CrS [No. 194]
functional: r2SCAN
crystal density: 4.35 g/cc
energy above the convex hull of competing phases: 9 meV atom⁻¹
cohesive energy Ec: 4.11 eV atom⁻¹
DOS(EF): 0.37 per eV per atom
measured: CrS (monoclinic, C2/c): density = 4.09 g/cm³ (theoretical density); CrS (phase not stated): cohesive energy = 824 kJ/mol (heats of formation)